Computed values

SOGGA predicts that Cu2HgSiSTe2Se (space group Cm) (+3.6% shear strain between [001] and [010]) has an energy relative to the unstrained cell of 2.361 meV/atom and a shear stress of 0.892 GPa.
DFT (PBEsol) predicts that K₄InI₃Br₂ (space group C2/m) ([010] axis strained uniaxially by +2%) has an energy relative to the unstrained cell of 1.507 meV/atom and a uniaxial stress, positive in tension of 0.585 GPa.